P63/mmc GaS(0001) on F-43m BN(110); r2SCAN+rVV10 with HSE06 band edges; hole barrier from GaS into BN 1.90 eV; electron barrier from BN into GaS -1.61 eV
Fm-3m LiF(100) on I23 Bi12GeO20(110); r2SCAN+rVV10 with HSE06 band edges; hole barrier from LiF into Bi12GeO20 -3.08 eV; electron barrier from Bi12GeO20 into LiF 5.40 eV
SrF2(110) on MgGeP2(100); r2SCAN+rVV10 with HSE06 band edges; hole barrier from SrF2 into MgGeP2 -3.97 eV; electron barrier from MgGeP2 into SrF2 3.02 eV
NaF(100) on CaWO4(001); r2SCAN+rVV10 with HSE06 band edges; hole barrier from NaF into CaWO4 -1.63 eV; electron barrier from CaWO4 into NaF 1.63 eV